First-principles data

Calculations on ordered SnTe<sub>0.5</sub>Se<sub>0.5</sub> (R-3m) with r²SCAN+rVV10 yield a formation energy of -0.4 eV per atom.
With r²SCAN+SOC, we obtain for Fr<sub>2</sub>NaCrH<sub>6</sub> (P-3m1) a magnetic anisotropy constant of 0.046 MJ/m³ and a magnetic anisotropy energy of 0.058 meV per magnetic atom.
With r²SCAN, we obtain for the 193Ir Mössbauer spectrum of Cu<sub>2</sub>NpIrO<sub>8</sub> (Cmmm) a quadrupole splitting (Ir) of 1.23 mm/s, a field gradient Vzz (Ir) of 7.42 ×10²¹ V/m² and a field gradient's asymmetry (Ir) of 0.68.
Calculations on RuAuSb<sub>6</sub> (C2/m) with r²SCAN+rVV10 yield a quadrupole coupling size (Au) of 17.0 MHz and a highest NQR line (Au) of 8.98 MHz.
Calculations on MnNi<sub>4</sub>Pt<sub>5</sub> (Pmmm) with r²SCAN yield a field gradient's asymmetry (Mn) of 0.17.
Calculations on Cl incorporated on the O sublattice in geikielite (magnesium titanium trioxide) (R-3) (optimal growth conditions for forming the defect) with r²SCAN with HSE06 band edges (remark: further charges may be stable) yield a formation energy with Fermi level in mid gap of 0.68 eV.
With r²SCAN with HSE06 band edges, we obtain for Al incorporated on the Si sublattice in NaCaSiO<sub>3</sub>(OH) (P2<sub>1</sub>) (optimal growth conditions for forming the defect) (remark: further charges may be stable) a formation energy with Fermi level in mid gap of 0.19 eV.
With r²SCAN+rVV10, we obtain for K<sub>3</sub>Ce<sub>3</sub>HgSe<sub>8</sub> (C2/m) a field gradient Vzz (Hg) of -38.1 ×10²¹ V/m², a field gradient's asymmetry (Hg) of 0.18, a quadrupole coupling size (Hg) of 357 MHz and a highest NQR line (Hg) of 179 MHz.